Simulation summary

amorphous InGaZnO_x (In/Ga/Zn molar ratio 5/1/6), O atom (bonded to 2 In and 2 Zn at 2.05 to 2.26 Å), defect-free quenched configuration #3; DFT (r2SCAN) (remark: such values missed their lab check; a learned potential made the glass); nuclear quadrupole coupling constant C_Q of ¹⁷O: -3.55 MHz; EFG asymmetry parameter η: 0.28
amorphous InGaZnO4 (a-InGaZnO4), O atom (bonded to 1 In, 1 Ga and 1 Zn; to 1 In, 1 Ga and 2 Zn without the defect; 2.66 Å from the defect) at an O vacancy holding one H (charge +1; as H on metal; the missing O was bonded to 1 In, 1 Ga and 1 Zn; nearest metals Ga at 1.7 Å, Zn at 2.1 Å, In at 2.3 Å, Zn at 2.8 Å and Zn at 3.0 Å); LAK on r2SCAN geometries (remark: such values missed their lab check; a learned potential made the glass; the sign means little, as η is near 1); nuclear quadrupole coupling constant C_Q of ¹⁷O: 2.49 MHz